Computed values

compound	system	method	remark	result
H/Si(001)-(2×1), H-covered everywhere but the reaction site	reaction SnH3* → SnH* + H2(g) (elimination from an adsorbed fragment; the group's H leaves with one of its own H atoms) at the two atoms of one dimer (Si-SnH3 and Si-H), 2.36 nm² cell	transition-state theory on rev-vdW-DF2//r²SCAN+rVV10	not checked against measurements; a higher saddle may lie on the way; a lower path may exist; the surface rearranged as it relaxed	log10 of the rate coefficient for crossing the barrier, in s⁻¹, at 400 °C 4.5; log10 of the rate coefficient for crossing the barrier, in s⁻¹, at 600 °C 6.4; log10 of the rate coefficient for crossing the barrier, in s⁻¹, at 800 °C 7.6; log10 of the rate coefficient for crossing the barrier, in s⁻¹, at 1000 °C 8.5
hydroxylated α-cristobalite SiO2(101) with 4.9 single silanols per nm²	reaction O-SiH(NMe2)2* + N2O → O-Si(NMe2)2(OH)* + N2 (oxidant's insertion; following O-H* + SiH(NMe2)3 → O-SiH(NMe2)2* + HNMe2; the grafted Si is bonded to one O of the surface), 1.63 nm² cell	transition-state theory on rev-vdW-DF2//r²SCAN+rVV10	not checked against measurements	log10 of the rate constant in s⁻¹ from the adsorbed state at 300 °C -3.3; log10 of the rate constant in s⁻¹ from the adsorbed state at 400 °C -0.9
H/Si(001)-(2×1), H-covered everywhere but the reaction site	reaction SiH3Cl(g) → SiH2Cl* + H* (dissociative adsorption; SiH2Cl goes to the Ge atom and H to the Si atom) at the two atoms of one dimer (bare Si and bare Ge), 2.36 nm² cell	transition-state theory on r²SCAN+rVV10	this method missed its lab check on barriers	log10 of the rate constant in s⁻¹ from the adsorbed state at 800 °C 11.6; log10 of the rate constant in s⁻¹ from the adsorbed state at 1000 °C 11.7
unpassivated, adsorbate-free Si(001) surface, 2×1	reaction C (adatom) + Si (top layer) → C (top layer) + Si (adatom) (an adatom's exchange into the top layer), 2.36 nm² cell	transition-state theory on rev-vdW-DF2//r²SCAN+rVV10	not checked against measurements	log10 of the rate coefficient for crossing the barrier, in s⁻¹, at 400 °C 6.6; log10 of the rate coefficient for crossing the barrier, in s⁻¹, at 600 °C 8.1; log10 of the rate coefficient for crossing the barrier, in s⁻¹, at 800 °C 9.0; log10 of the rate coefficient for crossing the barrier, in s⁻¹, at 1000 °C 9.7
hydroxylated α-Al2O3(0001) surface (15.3 bridging OH nm⁻²)	reaction O-H* + SiHCl3 → O-SiHCl2* + HCl (first ligand exchange), 1.37 nm² cell	transition-state theory on HSE06-D3(BJ)//r²SCAN+rVV10	r2SCAN+rVV10 missed its lab check on barriers	log10 of the rate constant in s⁻¹ from the adsorbed state at 300 °C 7.6; log10 of the rate constant in s⁻¹ from the adsorbed state at 400 °C 8.2
beta-Si3N4 (10-10) surface, 4.5 NH2/nm² + 4.5 NH/nm²	reaction NH2* + HCOOH → O2CH* + NH3 (surface group's replacement), 1.32 nm² cell	transition-state theory on HSE06-D3(BJ)//r²SCAN+rVV10	not checked against measurements; a barrierless path may exist	log10 of the rate constant in s⁻¹ from the adsorbed state at 400 °C 3.6
dimerized Ge(100)-(2×1) with one terminal Ge-H bond per dimer atom	etch step (*Ge)2(*GeH)GeF + HF(g) + H2O(g) → (*Ge)(*GeH)GeF2 + *GeH + H2O(g) (HF breaking the Ge-Ge back bond, with H2O as the proton's relay), 1.28 nm² cell	transition-state theory on HSE06-D3(BJ)//r²SCAN+rVV10	r2SCAN+rVV10 missed its lab check on barriers	log10 of the rate constant in s⁻¹ for reaction from the adsorbed state at 25 °C -16.3; log10 of the rate constant in s⁻¹ for reaction from the adsorbed state at 250 °C -3.8; log10 of the rate constant in s⁻¹ for reaction from the adsorbed state at 600 °C 2.8